First-principles data

Task: estimate the HSE06 + one-dimensional multiphonon theory result for the In–vacancy complex (In_Ga–v_N) in GaN (gallium mononitride) (net spin 1 μB at charge +2 and 0 μB at charge +1) (remark: such values missed their lab check badly, and real capture can be far faster).
Answer: direct nonradiative multiphonon hole capture cross section at T = 300 K, initial charge state +1 3.7e-21 cm², direct nonradiative multiphonon hole capture cross section at T = 150 K, initial charge state +1 2.2e-23 cm², direct nonradiative multiphonon hole capture cross section at T = 450 K, initial charge state +1 2.9e-20 cm², Cp (300 K, direct multiphonon capture, defect charge q = +1 before capture) 3.7e-14 cm³/s and Ea of the hole-capture cross-section σp(T) around 300 K (initial charge state q = +1) 0.15 eV

Q: What does HSE06 on r2SCAN+rVV10 geometries give for the 6-cation-layer brookite TiO2(100) slab in vacuum (indexed on a 9.2 × 5.4 × 5.1 Å cell, with 1 HCl taken up on each face per 28 Å² cell) (remark: not checked against measurements; sensitive to the arrangement of H)?
A: The absolute value of the vacuum-level discontinuity across the film is 0.01 eV and the ionization potential change ΔI compared with the bare slab (bulk valence band top to vacuum level, both faces averaged) is 0.50 eV.

Task: estimate the r2SCAN+rVV10 result for thulium-doped ZrO2 in the polar Pca2_1 phase, Tm on 18.8% of cation sites with compensating V_O on 4.69% of O sites (stress-free, one quasi-random Zr26Tm6O61 cell, single domain, axis 1 the long one and 3 along the polarization as counted from fluorite) (remark: not checked against measurements; the polar phase is strongly distorted).
Answer: piezoelectric stress constant e31 0.45 C m⁻², piezoelectric stress constant e32 -0.67 C m⁻², piezoelectric stress constant e15 0.22 C m⁻² and piezoelectric stress constant e24 0.52 C m⁻²

Task: estimate the PBEsol result for wurtzite AlN containing 8.33 at.% yttrium relative to total cations ((0001) film at +1% biaxial strain, one quasi-random Al44Y4N48 cell) (remark: the same calculation in HSE06 missed its lab check).
Answer: computed band-gap energy (counting any defect levels) 3.43 eV

Task: estimate the PBE0-D3(BJ)/SMD//B3LYP-D4 result for the reaction Si(OH)3-OTi(OH)3 + HF (aqueous Si–O cleavage, Ti silicate cluster model) (3 further explicit waters, etchant at 1 mol/L, associative path) (remark: this method missed its lab check; includes the metal's uptake of water; the metal may hold too few waters; forms with a further bridge, which can be much lower, were left out).
Answer: Gibbs free energy change from the separated reactants to the product complex at 25 °C 0.2 kJ/mol

Q: What does r²SCAN give for the Σ9 (114)[1-10] symmetric tilt grain boundary in CsCl-type RhAl (remark: not checked against measurements)?
A: The specific grain boundary energy is 1.403 J/m² and the excess volume per unit interface area is 0.42 Å.

Q: What does rev-vdW-DF2 give for Ti(cyclo[CCHCHCHCH])Cl3 adsorbed on Si/Ti-terminated Ti5Si3(0001) (remark: a bond is so stretched that an adsorbate may be little more than its pieces; the program warned about an electronic state)?
A: The r_max(C–C), adsorbate-internal bonds is 1.49 Å and the max. Ti-Cl bond length (adsorbate) is 2.48 Å.

Q: What does r2SCAN+rVV10 give for aluminum-doped Hf0.5Zr0.5O2 in the polar Pca2_1 phase, Al on 6.25% of cation sites with compensating V_O on 1.56% of O sites (clamped to the polar phase's (111) plane at -2% biaxial strain, in its own lowest orientation, one quasi-random Hf15Zr15Al2O63 cell) (remark: the best-oriented polar phase is strongly distorted)?
A: The average Bader charge of Al is 2.59 e, the average Bader charge of Hf is 2.73 e, the average Bader charge of Zr is 2.69 e and the average Bader charge of O is -1.37 e.

Task: estimate the r2SCAN-D4/SMD//B3LYP-D4 result for the aqueous cleavage of the Ge-Ge bond of Ge(GeH3)(OH)2-GeH3 (a cluster model of germanium) by NH3 (3 further explicit waters, etchant at 1 mol/L, direct path with no adduct) (remark: this method missed its lab check; the change with temperature is unreliable; ωB97M-V's barriers for Ge and SiGe are far above those from measured etch rates).
Answer: base-10 logarithm of the per-bond Eyring rate in s⁻¹ at 80 °C and an etchant concentration of 1 mol L⁻¹ -6.2

Task: estimate the r²SCAN result for an O atom (bonded to 2 In and 1 Zn; to 3 In and 1 Zn without the defect; 2.08 Å from the defect) at interstitial H (charge -1; as a hydroxyl; nearest metals Ga at 2.4 Å, In at 2.4 Å, Zn at 2.5 Å, Zn at 2.7 Å and In at 3.1 Å) in amorphous 2:2:1 indium-gallium-zinc oxide (remark: not checked against measurements; a learned potential made the glass; metals trap two of the electrons, and in HSE06 such forms are almost never as stable as charge +1; includes a lasting rearrangement of the glass; without the cell's charged background, about 0.2 eV higher per unit of positive charge; with the core hole its sign may differ).
Answer: initial-state O 1s core-level binding energy shift relative to the O average in the defect-free film -0.93 eV and initial-state chemical shift of the O 1s XPS binding energy from the same atom's defect-free value -0.78 eV

Task: estimate the r2SCAN-D4/SMD//B3LYP-D4 result for the reaction of H2O2 with ZrF3–OZr(OH)3 (model compound for ZrO2) in water that cleaves the Zr–O linkage but not the reagent's O–O bond (3 further explicit waters, etchant at 1 mol/L, a path on which the metal first binds the new group) (remark: this method missed its lab check; the change with temperature is unreliable; the metal has fewer neighbors than in many solids, so may react far more easily than its film; the metal may hold too few waters; ωB97M-V's barriers on metals are below measured ones; forms with a further bridge, which can be much lower, were left out).
Answer: base-10 logarithm of the per-bond Eyring rate in s⁻¹ at 80 °C and an etchant concentration of 1 mol L⁻¹ 6.1

Task: estimate the LAK + Boltzmann transport with a constant mean free path result for PtTl2 (I4/mcm) (r2SCAN structure) (remark: the same calculation in r2SCAN missed its lab check; a component's sign depends on the scattering that is assumed).
Answer: ordinary low-field Hall coefficient RH for B ∥ a at 295 K (negative for electrons) -3.85 ×10⁻¹⁰ m³/C, normal Hall coefficient at 295 K in a weak magnetic field parallel to c (negative for n-type conduction) -6.83 ×10⁻¹⁰ m³/C and orientationally averaged weak-field ordinary Hall coefficient at 295 K -4.84 ×10⁻¹⁰ m³/C

Task: estimate the rev-vdW-DF2 result for the reaction Ru(Me-amd)2(CO)2(g) + SiH3N(CH3)2(g) → RuSi(s) + 2 CH3NCCH2(g) + CH3NCH2(g) + 2 HCN(g) + 2 CO(g) + 5 H2(g) (Me-amd: N,N'-dimethylacetamidinate) (remark: this method missed its lab check, putting depositions too far uphill).
Answer: electronic contribution to the reaction energy 9.09 eV, thermodynamic driving force as ΔG of reaction at 200 °C, each gas at 1 bar 1.07 eV, thermodynamic driving force as ΔG of reaction at 300 °C, each gas at 1 bar -0.32 eV and thermodynamic driving force as ΔG of reaction at 400 °C, each gas at 1 bar -1.72 eV

Q: What does RPBE give for a missing Cu atom in the fcc Cu(210) surface (ideal cut) (remark: the same calculation in r2SCAN missed its lab check on pure metals' adatoms; this ideal face wouldn't be stable in equilibrium)?
A: The energy barrier to migration parallel to [001] is 0.54 eV and the Em⊥, migration barrier perpendicular to the [001] direction is 0.60 eV.

Q: What does HSE06+rVV10 on r2SCAN+rVV10 geometries give for single Y atom on S-deficient freestanding monolayer 1H-MoS2, two neighbouring S atoms removed from the top surface (remark: the same calculation in r2SCAN+rVV10 missed its lab check; a site away from the opening is lower)?
A: The binding energy at the most stable site, relative to the free atom (positive = bound) is 6.39 eV and the most favorable site energy, adatom on the perfect sheet as reference is -3.80 eV.

Q: What does optB88-vdW//rev-vdW-DF2 give for SiClN(C(CH3)(NCH3))(CH3) adsorbed on Ni/Si-terminated NiSi(010) (axes b < a < c) (remark: the same calculation in rev-vdW-DF2 missed its lab check; some starts fell apart, so it may be short-lived)?
A: The formation energy with respect to gaseous CH4, NH3, SiH4, HCl and H2 is 0.83 eV.

Task: estimate the transition-state theory on optB88-vdW//r2SCAN+rVV10 result for the reaction O-H* + HfI4 → O-HfI3* + HI on amorphous Ta2O5 with 4.7 OH per nm² (1.27 nm² cell, gas at 10 Pa) (remark: r2SCAN+rVV10 missed its lab check on sticking probabilities; includes a surface proton's move; one patch of a glass that a learned potential made; the slab has a lower form).
Answer: log10(net TOF / s⁻¹) at 150 °C, without competing reactions 2.2, log10(net TOF / s⁻¹) at 250 °C, without competing reactions 3.7, log10(net TOF / s⁻¹) at 350 °C, without competing reactions 3.9 and log10(net TOF / s⁻¹) at 450 °C, without competing reactions 3.9

Task: estimate the r2SCAN+rVV10 result for one CO2 molecule in B/P co-doped amorphous silica (3 B and 2 P per 14 Si, Si28B6P4O75 supercell) (at one cell's bottleneck, in a ring of 8 Si, 1 B, 2 P and 11 O atoms, centred 1.85 Å from the nearest atom of the undisturbed glass, closest contact C to O 2.52 Å, at the transition state) (remark: the glass is a bond-switching model).
Answer: harmonic wavenumber ν̃ of the highest-frequency guest mode in a rigid glass matrix 2420 cm^-1, 2nd largest harmonic wavenumber of the guest species with the host immobilized 1360 cm^-1, 3rd highest harmonic frequency of the guest (host atoms fixed) 640 cm^-1, 4th largest harmonic wavenumber of the guest species with the host immobilized 600 cm^-1, 5th largest harmonic wavenumber of the guest species with the host immobilized 260 cm^-1 and 6th largest harmonic wavenumber of the guest species with the host immobilized 220 cm^-1

Q: What does r2SCAN+rVV10 give for Sc dopant on the Al sublattice at the (10-10)-plane 180° domain wall in wurtzite AlN (the zigzag inversion boundary IDB*, charge 0, one defect per 93 Å² of wall)?
A: The min. Sc bond length (most stable DW site) is 2.02 Å, the Bader charge of Sc at its most stable site at the domain wall is 1.88 e, the d_min(Sc) in the preferred domain is 2.03 Å and the net Bader charge of Sc in the lower-energy domain is 1.88 e.

Q: What does harmonic transition-state theory on RPBE//rev-vdW-DF2 give for the formation of Mo(NH)* and CO* from Mo(NH)(CO)* on the Mo/N-terminated (001) facet of β-phase Mo2N (remark: an earlier saddle may be higher)?
A: The log₁₀ of the forward rate constant kf (s⁻¹) at 200 °C is 6.8, the log₁₀ of the forward rate constant kf (s⁻¹) at 300 °C is 7.9 and the log₁₀ of the forward rate constant kf (s⁻¹) at 400 °C is 8.7.

Task: estimate the r2SCAN+rVV10 result for the reaction O-H* + MoCl5 → O-MoCl4* + HCl at a full inhibitor layer of ethanol (bound by EtOH + OH* → C2H5O* + H2O; 5.9 per nm²), less one molecule per cell, on non-crystalline HfO2 with 6.7 surface OH groups per square nanometer (1.19 nm² cell) (remark: not checked against measurements; from a constrained structure, not a true saddle; one patch of a glass that a learned potential made).
Answer: TS energy relative to separated reactants -0.36 eV and TS energy on the inhibited surface relative to that on the uninhibited surface, each at its best site 1.58 eV

Q: What does PBEsol give for the band of the Hf-O stretch of OH bonded to Hf (the higher in wavenumber of 2 such; one mode per cell) at the reacting site after the step Hf-O-H* + SiCl4 → Hf-O-SiCl3* + HCl (earlier: HfCl4 binds at O-H and loses Cl as HCl, then H2O replaces the grafted group's Cl with OH, releasing HCl (three times)) on OH-terminated α-cristobalite SiO2(101) with 4.9 single Si-OH groups per nm² (1.6 nm² cell) (remark: not checked against measurements; a dipole slope is far from the other methods'; the product may have lower forms; rough, from few k-points)?
A: The in-plane infrared intensity Ix + Iy per cell is 82 km/mol.

Task: estimate the r²SCAN result for layered hexagonal (held flat) Al0.75Sc0.25N with Zn on 2.08% of the cation sites and Si on 2.08% of the cation sites (stress-free, one quasi-random Al34Sc12SiZnN48 cell) (remark: not checked against measurements).
Answer: unit-cell edge length a 3.397 Å and lattice constant c 4.258 Å

Task: estimate the scalar-relativistic LDA result for a pair of neutral Cr and Au atoms in vacuum (lowest electronic state found, relative to the separate atoms) (remark: not checked against measurements).
Answer: interaction energy ΔE_int at 1.3 Å 38.46 eV, interaction energy ΔE_int at 1.4 Å 24.14 eV, interaction energy ΔE_int at 1.5 Å 14.38 eV, interaction energy ΔE_int at 1.6 Å 8.039 eV, interaction energy ΔE_int at 1.8 Å 1.207 eV and interaction energy ΔE_int at 2 Å -1.638 eV

Q: What does RPBE//rev-vdW-DF2 give for the reaction Al(N(CH3)2)(C2H5)* → Al(N(CH3)2)* + C2H5* on Al-terminated γ-TiAl(110)?
A: The ETS − EIS, with the adsorbed reactant as initial state is 0.74 eV.

Task: estimate the B2GP-PLYP-D3(BJ)//ωB97X-D3(BJ) result for the gas-phase dissociation Fe(C2Me2)(CO)3 → Fe(C2Me2)(CO)2 + CO (C2Me2: 2-butyne) (remark: not checked against measurements; the double hybrid and the other functionals disagree; spin-contaminated).
Answer: bond strength (BDE, 0 K) 2.90 eV

Task: estimate the r²SCAN result for a Ga atom (neighbours O at 1.86, 1.91 and 2.07 Å; nearest metal Zn at 3.17 Å; 1.57 Å from the defect) with the most spin in its sphere at an O vacancy (charge +1; the missing O was bonded to 2 Ga and 1 Zn; nearest metals Ga at 1.6 Å, Zn at 2.6 Å, Ga at 2.7 Å, Ga at 3.1 Å and Zn at 3.2 Å) in amorphous Ga-Zn oxide (Ga:Zn = 1:1) (remark: not checked against measurements; a learned potential made the glass; this method's Ga and In couplings were 30 to 70% too small in two measured radicals; the isotropic part lacks core polarization; this form is never the stable one in HSE06).
Answer: isotropic average Tr(A)/3 of the ⁶⁹Ga hyperfine tensor 4176 MHz, principal hyperfine parameter Aii(⁶⁹Ga), smallest by absolute value 4105 MHz, ⁶⁹Ga HFC tensor principal value of intermediate magnitude 4105 MHz and largest-magnitude principal component of the gallium-69 hyperfine interaction 4319 MHz

Q: What does r2SCAN+rVV10 give for one In atom on a substrate-free 1H-MoSe2 single layer with an isolated Se vacancy in the upper atomic plane of Se (at the transition state for passing through)?
A: The sheet deformation energy is 5.57 eV.

Task: estimate the r2SCAN+rVV10 on rev-vdW-DF2 geometries result for an ordered monolayer of the carboxylic acid C7H6O2 (R-COOH → RCOO* + ½ H2, R = phenyl) on clean W(110) (3.54 molecules per nm², 1 per cell) (remark: not checked against measurements).
Answer: WF of the uncoated surface 5.02 eV

Q: What does r2SCAN+rVV10//rev-vdW-DF2 give for Al(CH3)2_ads + RhCl(CO)2_ads → Al(CH3)2Cl_ads + Rh(CO)2_ads over Rh(111) (remark: the same calculation in rev-vdW-DF2 missed its lab check; the slab's lower magnetic state isn't used)?
A: The activation energy relative to the separately adsorbed reactants is 0.50 eV.

Q: What does PBE0-D3(BJ)/SMD//B3LYP-D4 give for the aqueous oxidation of the Si-Si bond of SiH2(OH)-Si(SiH3)2GeH3 (a cluster model of SiGe) by HO2⁻ (3 further explicit waters, etchant at 1 mol/L, multistep oxidation) (remark: this method missed its lab check; the change with temperature is unreliable)?
A: The base-10 logarithm of the per-bond Eyring rate in s⁻¹ at 80 °C and an etchant concentration of 1 mol L⁻¹ is 7.7.

Q: What does DD-r2SCAN give for Co substituting for Al in AlN (aluminium nitride) (in its lowest form at each charge) (remark: not checked against measurements)?
A: The (0/+1) CTL above the VBM is 0.99 eV, the pressure coefficient of the (+1/0) charge transition level with respect to the valence band edge is 5 meV/GPa and the d(EC − ET)/dp, +1/0 level is 39 meV/GPa.